First-principles data

PBEsol+SOC gives scheelite-type UGeO4 (remark: doubtful: the moment doesn't fit the electron count, so bands are partly filled on this k-mesh) a computed widest gap near the Fermi level of 2.705 eV and a computed gap between filled and empty levels of 0.000 eV.
HSE predicts that a neutral O vacancy in KGeO6I (space group P312) (27-atom cell) has a computed widest gap near the Fermi level of 3.776 eV and a computed gap between filled and empty levels of 3.776 eV.
TPSSh predicts that a neutral Te vacancy (next to 4 Cd) in Cd3Hg2Se2Te3 (space group Cm) (30-atom cell) has a computed widest gap near the Fermi level of 1.397 eV and a computed gap between filled and empty levels of 1.397 eV.
HSE gives a neutral vacancy on the tellurium sublattice (site 2 of 8) in Cd3 Te8 Zn5 (space group #160) (48-atom host supercell) a computed widest gap near the Fermi level of 1.549 eV and a computed gap between filled and empty levels of 1.549 eV.
Measurements on undoped AgInS2 (chalcopyrite, I-42d) find a band gap of 1.9 eV. HSE gives a vanadium atom occupying a silver lattice site in chalcopyrite AgInS2 (space group #122) (doped with 10% vanadium) (remark: doubtful: the moment doesn't fit the electron count, so bands are partly filled on this k-mesh) a computed widest gap near the Fermi level of 0.537 eV, a computed gap between filled and empty levels of 0.000 eV, a net spin moment of the cell of 3.75 μB and a largest spin moment on one atom of 2.829 μB.
B3LYP predicts that Mg1 Pb3 S6 Sn2 (space group #156) has a computed widest gap near the Fermi level of 0.841 eV and a computed gap between filled and empty levels of 0.841 eV.
As measured, undoped Ga2O3 (α, corundum, R-3c) has a band gap of 5.1 eV. HSE gives a copper atom occupying a gallium lattice site in corundum-type Ga2O3 (1/16 substitution) (remark: doubtful) a computed widest gap near the Fermi level of 2.939 eV.
GGA-PBEsol gives Ca2 O5 W1 (space group #5) a computed widest gap near the Fermi level of 3.455 eV and a computed gap between filled and empty levels of 3.455 eV.